Computed values

Calculations on interstitial H in 3C-SiC [F-43m] (3C polytype, charge +1, Cs symmetry, atom: the defect's H, with 1 C and 1 Si as neighbours) with r²SCAN yield a maximum eigenvalue of the atom's 3×3 on-site Hessian block (all other atoms frozen) of 25.8 eV/Å², a second-largest eigenvalue of the single-atom Hessian (all other atoms frozen) of 3.33 eV/Å², a self-force constant along the softest principal axis with the rest of the lattice frozen of 0.88 eV/Å² and a ΔZPE (H − D, harmonic approximation) of 70 meV.

With r²SCAN, we obtain for a defect pair of a substitutional Si impurity at the Hf site and a native O interstitial in monoclinic HfO₂ [P2₁/c] (charge +1, at a 3-fold site of O, C1 symmetry, atom: the defect's O, with 1 O, 1 Si and 1 Hf as neighbours) a maximum eigenvalue of the atom's 3×3 on-site Hessian block (all other atoms frozen) of 35.3 eV/Å², a second-largest eigenvalue of the single-atom Hessian (all other atoms frozen) of 15.1 eV/Å² and a self-force constant along the softest principal axis with the rest of the lattice frozen of 4.17 eV/Å².

Calculations on a defect pair of a C interstitial defect and a N interstitial defect in diamond cubic Si (charge 0, Cs symmetry, atom: the defect's C, with 3 Si as neighbours) with r²SCAN yield a maximum eigenvalue of the atom's 3×3 on-site Hessian block (all other atoms frozen) of 44.8 eV/Å², a second-largest eigenvalue of the single-atom Hessian (all other atoms frozen) of 17.9 eV/Å² and a self-force constant along the softest principal axis with the rest of the lattice frozen of 4.41 eV/Å².

Calculations on a defect pair of a substitutional F impurity at the O site and an O monovacancy in α-quartz SiO₂ (charge 0, C1 symmetry, atom: the defect's F, with 1 Si as neighbours) with r²SCAN yield a maximum eigenvalue of the atom's 3×3 on-site Hessian block (all other atoms frozen) of 34.6 eV/Å², a second-largest eigenvalue of the single-atom Hessian (all other atoms frozen) of 3.87 eV/Å² and a self-force constant along the softest principal axis with the rest of the lattice frozen of 3.34 eV/Å².